CrTaO4 [P2/c]; r2SCAN+U; stiffness coefficient c46: 19.7 GPa
CuFe5O24P6 [R3, rhombohedral]; r2SCAN+U; first-neighbor distance r(P–O): 1.51 Å; first-neighbor distance r(Fe–O): 1.89 Å; first-neighbor distance r(Cu–O): 1.91 Å
C2H5ClZn [Pbca, orthorhombic]; r2SCAN+rVV10; electron effective mass along c: 0.91 m0; electron mass parallel to the a-axis: 0.98 m0; effective mass of electrons along the crystallographic b axis: 1.0 m0
CrMg2N4Sr [Pmn2_1, orthorhombic]; r²SCAN; V_zz(Sr): 4.78 ×10²¹ V/m²; Sr quadrupolar asymmetry parameter η_Q: 0.17; abs(C_Q) for Sr: 35.3 MHz; highest zero-field quadrupole resonance frequency of the Sr nuclei: 5.87 MHz; V_zz(Mg): 1.14 ×10²¹ V/m²; Mg quadrupolar asymmetry parameter η_Q: 0.44